{"compound": "gas-phase reaction Mo(OiPr)6 → MoH(OiPr)5 + Me2CO", "method": "r2SCAN-D4//PBE0-D3(BJ)", "remark": "not checked against measurements", "298 K reaction enthalpy [kJ/mol]": 142.1}
{"compound": "SiO2/Si(001) stack (structure 3)", "system": "Si atom (bonded to 3 Si at 2.37 to 2.42 Å; 1.9 Å from the defect's centre; 3.9 Å into the Si from the interface) at a Si vacancy (charge +1; spin moment 1 μB; 4.8 Å into the Si from the interface) in a stack", "method": "r2SCAN ΔSCF on HSE06 geometries", "remark": "atoms' shifts narrowly missed their lab check; one small model of the interface; the mean of any spin-split line; the frozen core made Si's shifts 12% too large in test molecules", "Si 2p core-level shift relative to the same atom in the defect-free structure [eV]": 0.64}
{"compound": "amorphous In-Ga oxide (In:Ga = 2:1)", "system": "O atom (bonded to 4 In; 3.60 Å from the defect) at an O vacancy (charge 0; the missing O was bonded to 3 In and 1 Ga; nearest metals In at 1.7 Å, In at 2.0 Å, Ga at 2.2 Å, In at 2.7 Å and Ga at 3.3 Å)", "method": "LAK on r2SCAN geometries", "remark": "such values missed their lab check; a learned potential made the glass; includes a lasting rearrangement of the glass", "¹⁷O quadrupole coupling constant (C_Q) [MHz]": 2.01}
{"compound": "amorphous Si3N4 film surface with NH2 and NH site densities of 4.3 and 4.3 nm⁻², respectively", "system": "reaction N-H* + SiMe3(OMe) → N-SiMe3* + MeOH (SiMe3(OMe) = methoxytrimethylsilane), in-plane cell area 1.16 nm²", "method": "ωB97M-V//r2SCAN+rVV10", "remark": "not checked against measurements; its edge-sharing tetrahedra may be unusually reactive; one patch of a glass that a learned potential made; the slab has a lower form", "ΔE_rxn (separated reactants → adsorbed products) [eV]": -0.26, "ΔE, separated reactants → separated products [eV]": 0.10, "product desorption energy [eV]": 0.36}
{"compound": "Ir", "space_group": "Fm-3m", "system": "Ir vacancy, in a larger cell of 256 sites", "method": "r²SCAN", "remark": "this method missed its lab check on diffusion in compounds, but not in pure metals", "migration barrier Em [eV]": 2.74}
{"compound": "Si(100)-(2×1) with Cl-Si-Si-Cl surface dimers (one Cl per dimer atom)", "system": "GeCl4 adsorbed, in-plane cell area 1.18 nm²", "method": "ωB97M-V//r2SCAN+rVV10", "remark": "not checked against measurements", "molecular adsorption energy (negative if bound) [eV]": -0.34}
{"compound": "the reaction WO2I* → WOI* + O* on Si-terminated tetragonal WSi2(112)", "method": "optB88-vdW//rev-vdW-DF2", "remark": "this method puts whole depositions too far uphill; the surface itself rearranges", "reaction energy E_rxn, non-interacting separate adsorbates [eV]": 0.09}
{"compound": "clean W(110)", "system": "surface W atom (bonded to 10 W, and to N of the adsorbate; level with the adsorbate-free surface's top heavy atom) beside reacted NF3 (split into N (on W) and 3 × F (on W)), 0.88 nm⁻² coverage", "method": "RPBE ΔSCF on r2SCAN+rVV10 geometries", "remark": "its lab check passed, but had no case like this; other products may be lower", "binding energy Eb of the tungsten 4f7/2 level with respect to the Fermi energy after calibration to one experimental line [eV]": 31.30, "W 4f7/2 binding energy shift relative to the substrate peak [eV]": -0.09}
{"compound": "missing Ni atom in amorphous Ni50Zr50", "system": "site-averaged", "method": "RPBE on r2SCAN geometries", "remark": "not checked against measurements; a learned potential made the glass; only 2 sites gave a value; sites were chosen for an easy hop of the host's atom", "vacancy migration energy by exchange with an adjacent Ni atom [eV]": 0.39}
{"compound": "monoclinic hafnium dioxide", "space_group": "P21/c", "system": "titanium substitutional on hafnium adjacent to the oxygen vacancy, charge 0, spin 1, on the O site with 3 Hf at a mean 2.08 Å, about C1 symmetry, nucleus: O with 4 Hf at 2.12 to 2.32 Å, 4.33 Å from the atom with the most spin", "method": "HSE", "local p-channel spin population (PAW-sphere projection) [electrons]": 0.013}
{"compound": "As_S in free-standing monolayer 1T-ZrS2", "method": "rev-vdW-DF2", "remark": "one charge is never the lowest in HSE06 (negative U); such values missed their lab check", "ε(+1/0) − Ev [eV]": 0.47, "Ec − ε(+1/0) [eV]": 0.66, "vacuum-referenced (+1/0) charge transition level [eV]": -6.12, "ε(0/−1) − Ev [eV]": 0.41, "Ec − ε(0/−1) [eV]": 0.72, "vacuum-referenced (0/-1) charge transition level [eV]": -6.18}
{"compound": "hydroxyl-covered (0001) face of alpha-Al2O3 bearing 15.3 bridged OH groups per square nanometre", "system": "C atom (in C2H6AlO3; bonded to 2 H, O and Al) of the adsorbed product of the step O-AlMe2* + O3 → O-AlMe(CH2-OOOH)* (earlier: AlMe3 monomer binds at O-H and loses Me as CH4), 0.73 nm⁻² coverage", "method": "r2SCAN on r2SCAN+rVV10 geometries", "remark": "the product may have lower forms", "Q_Bader of C (ground state) [e]": -0.12, "net Bader charge of the core-ionized carbon atom, core-hole charge included [e]": -0.78, "gain in QTAIM electron population of the adsorbate due to the core hole (exaggerates the charge transfer)": 0.12}
{"compound": "a shorted capacitor of polar (Pca21) HfO2 (001) between Nb(110) electrodes", "system": "8 cation planes thick, bcc Nb strained to fit the film, abrupt single-domain model, polarization counted from cubic fluorite", "method": "r2SCAN+rVV10", "remark": "not checked against measurements", "lower principal epitaxial strain of the electrode on the film (tensile positive) [%]": -4.5, "highest eigenvalue of the in-plane strain tensor of the electrode matched to the film (tension positive) [%]": -2.7}
{"compound": "fluorinated (-111) facet of m-ZrO2 carrying 18.0 F per square nanometre", "system": "reaction Zr(Me2amd)* + F* + H(Me2amd)(g) → Zr(Me2amd)2* + HF(g) (Me2amd = N,N'-dimethylacetamidinate) at a top Zr atom (originally bonded to already come out onto the surface, 6.4 Å from its site, and has 6 F), rebuilt surface, 1.33 nm² simulation cell", "method": "RPBE//r2SCAN+rVV10", "remark": "not checked against measurements; includes a rearrangement of the surface; the surface has many rebuilt forms, and lower ones may exist; the surface is metastable, as it has a lower form", "reaction energy of the ligand's uptake [eV]": 0.69}
{"compound": "a-SiO2 with an OH site density of 4.1 sites/nm²", "system": "1,2-ethanedithiol adsorbed, in-plane cell area 1.45 nm²", "method": "r2SCAN+rVV10", "remark": "not checked against measurements; one patch of a glass that a learned potential made; the slab has a lower form", "molecular adsorption energy (negative if bound) [eV]": -0.89}
{"compound": "Mo5Ge3", "space_group": "I4/mcm", "system": "r2SCAN-relaxed structure", "method": "r2SCAN + SOC", "average Fermi velocity [×10⁵ m/s]": 3.37}